DFT results

* cubic MnZrF6 (Fm-3m): DFT (PBE) net magnetization 0.00 Bohr magnetons per atom
* Cs₂VAs₂ (cesium vanadium arsenide) (Ibam): r²SCAN+rVV10 (remark: the magnetic order is undecided) net magnetization 0.00 Bohr magnetons per atom
* Ti3Re3Ge2Si (P-62m): r2SCAN meta-GGA net magnetization 0.00 Bohr magnetons per atom
* Li₃CrO₄Cl (P4/nmm): r2SCAN meta-GGA net magnetization 0.00 Bohr magnetons per atom
* SrLaScO₄ (strontium lanthanum scandium oxide) (Cmc2₁): r²SCAN+U net magnetization 0.00 Bohr magnetons per atom
* 27R-SiC: r2SCAN meta-GGA net magnetization 0.00 Bohr magnetons per atom
* TiTa₂VC₄ (titanium tantalum vanadium carbide) (I4/mmm): r2SCAN meta-GGA net magnetization 0.00 Bohr magnetons per atom
* TaSiO₄ (I4₁/amd): r2SCAN meta-GGA net magnetization 0.00 Bohr magnetons per atom
* Lu3YO6 (R3): HSE06 hybrid DFT net magnetization 0.00 Bohr magnetons per atom
* Sr₂AsI (R-3m): HSEsol net magnetization 0.00 Bohr magnetons per atom
* Mn3CrF10 (P-1): DFT (PBE) net magnetization 0.00 Bohr magnetons per atom
* LaRh₃B₂ (lanthanum rhodium boride) (P6/mmm): DFT (PBE) net magnetization 0.00 Bohr magnetons per atom
* Rb₂CuGaBr₆ (rubidium copper gallium bromide) (I4/m): r²SCAN+rVV10 net magnetization 0.00 Bohr magnetons per atom
* intermetallic ThNi₄Al (Cmmm): r2SCAN meta-GGA net magnetization 0.00 Bohr magnetons per atom
* LiOsO₃ (lithium osmium oxide) (R-3c): r2SCAN meta-GGA net magnetization 0.00 Bohr magnetons per atom
* NaCaAs (sodium calcium arsenide) (Pnma): r²SCAN+rVV10 net magnetization 0.00 Bohr magnetons per atom
* intermetallic ErMgNi₄ (F-43m): DFT (PBE) (remark: 4f moments left out) net magnetization 0.00 Bohr magnetons per atom
* HgZnSiTe₄ (I-4): r2SCAN meta-GGA net magnetization 0.00 Bohr magnetons per atom
* Co₂TaTe₂ (cobalt tantalum telluride) (Pnma): r²SCAN+rVV10 net magnetization 0.00 Bohr magnetons per atom
* Cs₂TlAlF₆ (cesium thallium aluminum fluoride) (Fm-3m): DFT (PBE) net magnetization 0.00 Bohr magnetons per atom
* K₂PdBr₃F₃ (Fmm2): r²SCAN+rVV10 net magnetization 0.00 Bohr magnetons per atom
* Ru2TiGe (Fm-3m): r2SCAN meta-GGA net magnetization 0.00 Bohr magnetons per atom
* LiF (lithium fluoride) (P6₃/mmc): HSE06 hybrid DFT net magnetization 0.00 Bohr magnetons per atom
* intermetallic MnRhZn (Imm2): r2SCAN meta-GGA net magnetization 0.00 Bohr magnetons per atom